First-principles data

HSE06 predicts that the (10-11) surface of Be3N2 (P63/mmc) (ending in half a plane of N over 2 Be, from the bulk band edges) has an ionization energy of 5.65 eV. HSE06 predicts that the H$_\text{i}$ defect in triclinic SbOF$_{3}$ (P$\bar{1}$, #2) has a (1-/1+) level relative to the valence band maximum of 3.65 eV and a (1-/1+) level's depth below the conduction band minimum of 1.25 eV. HSE06 gives the Cl$_\text{S}$-V$_\text{S}$ complex in zinc blende ZnS (F$\bar{4}$3m, #216) (remark: the host may rearrange around Cl_S–v_S(0)) a complex binding energy for neutral defects (energy cost of separating the pair) of 1.01 eV. r²SCAN with HSE06 band edges predicts that the Eu$_\text{Y}$ defect in 4M-YSeF (reduced coordinates (0.54, 0.25, 0.37), position 2e) has a PL band width W(300 K) for electron capture by the 0 state of 0.33 eV. r2SCAN gives the Ni_Pd–Pd_Ni double antisite in monoclinic NiPd$_{3}$Si$_{4}$ (P2$_{1}$/m, #11) (charge: 0) a formation energy of a pair of neighbouring anti-site defects of 0.02 eV. HSE06 gives Ru on Ba's site in tetragonal BaTiO3 (P4mm) (remark: further charges may be stable; By its imaginary polar vibration the perfect crystal would distort at 0 K, and these numbers are for the undistorted form) a (2+/4+) level relative to the valence band maximum of 1.12 eV, a (2+/4+) level's depth below the conduction band minimum of 2.23 eV, a (1+/2+) level relative to the valence band maximum of 1.79 eV, a (1+/2+) level's depth below the conduction band minimum of 1.56 eV, a (0/1+) level relative to the valence band maximum of 2.22 eV and a donor ionization energy (0/1+) of 1.13 eV. r²SCAN+rVV10 with HSE06 band edges gives the V$_\text{Se}$ defect in trigonal WMoSe$_{4}$ (P$\bar{3}$m1, #164) (Wyckoff 2d, x = 1/3, y = 2/3, z = 0.44) an acceptor ionization energy (1-/0) of 0.89 eV and a (1-/0) level's depth below the conduction band minimum of 0.49 eV. r2SCAN gives the (100) orthorhombic CaB$_{4}$O$_{7}$ surface (Pmn2$_{1}$, #31) (B termination above 2 O, from the bulk band edges) an ionization energy of 8.20 eV. r²SCAN with HSE06 band edges gives the Li$_\text{Mg}$ defect in hexagonal La$_{3}$MgAlS$_{7}$ (P6$_{3}$, #173) (remark: further charges may be stable) an unpaired electron number in the q = 0 state of 1 and an unpaired electron number in the q = -1 state of 0.00. r2SCAN gives the tantalum–vacancy pair moving on the rhodium sublattice in fcc Rh a three-dimensional migration energy of 1.89 eV, a maximum saddle-point energy of jumps in which the solute moves of 1.70 eV, an activation energy of diffusion of 3.73 eV, a single-vacancy formation energy of 1.81 eV and an impurity-vacancy binding energy (positive for attraction) of -0.04 eV. HSE06 predicts that the Se$_\text{Cd}$ defect in orthorhombic Cd$_{4}$Se$_{3}$S (Pmn2$_{1}$, #31) (position 2a, x/a = 0, y/b = 0.83, z/c = 0.48) has a (1+/2+) level relative to the valence band maximum of 0.23 eV, a (1+/2+) level's depth below the conduction band minimum of 1.49 eV, a (0/1+) level relative to the valence band maximum of 0.52 eV and a donor ionization energy (0/1+) of 1.21 eV. r2SCAN gives monoclinic BaAs$_{2}$O$_{6}$ (C2/c, #15) a shortest As–O distance of 1.65 angstrom and a shortest Ba–O distance of 2.70 angstrom. HSE06 predicts that the La$_\text{Zr}$-H$_\text{i}$ complex in monoclinic ZrO$_{2}$ (P2$_{1}$/c, #14) has a complex binding energy for Fermi level in the middle of the gap (energy cost of separating the pair) of 0.40 eV, a complex binding energy for Fermi level at the conduction band minimum (energy cost of separating the pair) of 0.12 eV and a complex binding energy for neutral defects (energy cost of separating the pair) of 4.67 eV. RPA+ on r²SCAN's orbitals gives Zn migration by the vacancy mechanism in Al2O3 (corundum, on Al's site, paired with a vacancy of Al, charge -4) (remark: The guest and the vacancy have formal charges of one sign, so they may repel, and be kept together only by the definition; this method missed its lab check) a [1 2 $\bar{1}$] migration barrier of 2.52 eV. r2SCAN gives the (001) orthorhombic Sr$_{10}$Al$_{4}$Si$_{6}$O surface (Immm, #71) (2 Sr termination above Sr) a surface energy σ of 0.46 J m-2. r²SCAN+U gives the (001) pseudobrookite-type FeTi$_{2}$O$_{5}$ surface (O termination above Ti and, on the other side, FeO termination above O) an average surface energy of 0.88 J m-2, a lowest empty surface level below the bottom of the conduction band of 0.22 eV and a mean direction-averaged surface stress (tensile positive) of 0.2 N/m. r²SCAN with HSE06 band edges predicts that the Al$_\text{In}$ defect in cubic In$_{3}$AlP$_{4}$ (P$\bar{4}$3m, #215) (in the growth limit that most favours this defect) has an E$_{form}$ (E$_{F}$ at midgap) of 0.06 eV. r²SCAN+rVV10 with HSE06 band edges predicts that the La$_\text{Sr}$ defect in tetragonal Sr$_{3}$Te$_{2}$S (I4/mmm, #139) (reduced coordinates (0, 0, 0.34), position 4e) (remark: further charges may be stable) has a (0/1+) level relative to the valence band maximum of 2.48 eV and a donor ionization energy (0/1+) of 0.03 eV. r2SCAN gives the (111) cubic Fe$_{2}$TiSi surface (Fm$\bar{3}$m, #225) (Ti termination above Fe, from the bulk band edges) an ionization energy of 3.28 eV. HSE06 predicts that the Hg$_\text{i}$ defect in orthorhombic HgBeSe$_{2}$ (Pna2$_{1}$, #33) has a (1+/2+) level relative to the valence band maximum of 1.52 eV, a (1+/2+) level's depth below the conduction band minimum of 0.40 eV, a (0/1+) level relative to the valence band maximum of 1.61 eV and a donor ionization energy (0/1+) of 0.31 eV. r2SCAN gives the (001) monoclinic Zn$_{2}$GeAs$_{3}$ surface (Cc, #9) (half a plane of As termination above Zn$_{2}$Ge) an average surface energy of 0.73 J m-2 and a mean direction-averaged surface stress (tensile positive) of 0.0 N/m. HSE06 predicts that the Zr$_\text{Sc}$-V$_\text{Sc}$ complex in cubic Sc$_{2}$O$_{3}$ has a metastable acceptor ionization energy (1-/0) of 1.58 eV, a metastable (1-/0) level's depth below the conduction band minimum of 4.12 eV, a metastable (2-/1-) level relative to the valence band maximum of 1.30 eV and a metastable (2-/1-) level's depth below the conduction band minimum of 4.40 eV. HSE06 predicts that the C$_\text{Si}$-C$_\text{i}$ complex in c-Si has a complex binding energy for Fermi level at the valence band maximum (energy cost of separating the pair) of 1.19 eV, a complex binding energy for Fermi level in the middle of the gap (energy cost of separating the pair) of 1.52 eV, a complex binding energy for Fermi level at the conduction band minimum (energy cost of separating the pair) of 1.42 eV and a complex binding energy for neutral defects (energy cost of separating the pair) of 1.52 eV. CCSD(T) embedded in RPA+ predicts that migration of the tin interstitial in 3C-SiC (4+ charge state) (remark: this method missed its lab check) has a three-dimensional diffusion barrier of 4.94 eV.